Calculated properties

[DFT-PBEsol] adsorbed Pt monomer on ML 1T-SnS2, including any reaction with the surface (remark: the same calculation in r2SCAN+rVV10 missed its lab check; it reacts with the surface, and a lower structure may well be missing; the program warned about an electronic state): energy required to remove the adatom from the surface to vacuum as a free atom = 5.59 eV
[r2SCAN+rVV10] single Cu adatom on one layer of pseudomorphic Pd on W(110) (remark: not checked against measurements; the added element's arrangement is assumed): surface migration energy by the hopping mechanism, easiest direction = 0.285 eV
[DFT-HSE06] nitrided SiO2/4H-SiC(11-20), Si atom (bonded to 1 N at 1.88 Å and 2 C at 2.03 to 2.05 Å; 0.0 Å from the defect's centre; 0.4 Å into the 4H-SiC from the interface) at a Si dangling bond (backed by two C and one N) (charge -1; 0.4 Å into the 4H-SiC from the interface) in a stack (remark: one small model of the interface): IAO atomic charge of silicon in the electronic ground state = 0.37 e
[optB88-vdW//rev-vdW-DF2] decomposition of surface-bound MoOCl4 to surface-bound MoOCl3 and Cl on Mo(110) with 23.2 coadsorbed B atoms per nm², 1.12 nm² cell (remark: the same calculation in rev-vdW-DF2 missed its lab check on clean surfaces' barriers): reverse activation barrier from the separately adsorbed products = 1.93 eV, TS energy vs. gas-phase reactant = -1.91 eV